Simulation summary

We ran r²SCAN+rVV10 on a surface Hf atom (bonded to 6 O, and to F of the adsorbate; 1.4 Å below the adsorbate-free surface's top heavy atom) beside intact adsorbed hexafluoroacetylacetone (enol) on a-HfO2 (6.7 OH/nm²) (θ = 0.84 nm⁻²) (remark: one small patch, and a learned potential made the glass; at best metastable, as a reacted form is lower; a bond of the surface opens) and found that its shortest bond length Hf-O is 1.99 Å, its longest bond length Hf-O is 2.25 Å and its bond length Hf-F (to the adsorbate) is 2.46 Å.